Simulation summary

[r²SCAN] Ga2YCa (space group P4/mmm): EFG tensor eigenvalue V_zz for Ga = 0.10 ×10²¹ V/m², η_Q(Ga) = 0.00, Ga quadrupolar coupling magnitude = 0.423 MHz, highest NQR transition frequency for Ga = 0.211 MHz
[HSE] PaLiCsSe3 (space group Cmcm): calculated electronic band gap = 2.42 eV
[r²SCAN] SnIn3Pt4Ba2 (space group P-4m2): In 5p orbital occupancy per atom = 2.1, barycentre of the filled part of the In 5p band referenced to the Fermi energy = -2.98 eV, Sn 5s orbital occupancy per atom = 1.5, barycentre of the filled part of the Sn 5s band referenced to the Fermi energy = -7.36 eV, Sn 5p orbital occupancy per atom = 2.8, barycentre of the filled part of the Sn 5p band referenced to the Fermi energy = -2.96 eV
[r²SCAN] CuLuSrSeS2 (space group Cmcm): Cu–S nearest-neighbor distance = 2.30 angstrom, Cu–Se nearest-neighbor distance = 2.46 angstrom, Lu–S nearest-neighbor distance = 2.70 angstrom, Sr–S nearest-neighbor distance = 3.07 angstrom